## dehydrated amorphous SiO$_2$ with strained, exposed Si sites and 1.4 free OH/nm², surface O atom (bonded to Si, and to Hf of the adsorbate; 0.2 Å below the adsorbate-free surface's top heavy atom) beside reacted HfI4 (inserted into a surface Si-O bond), adsorbate coverage of 0.69 per nm²
r2SCAN+rVV10 results
remark: one small patch, and a learned potential made the glass; the surface is metastable, as it has a lower form; other products may be lower
internuclear distance of the oxygen-silicon bond: 1.63 Å
substrate–adsorbate bond distance d(O–Hf): 1.94 Å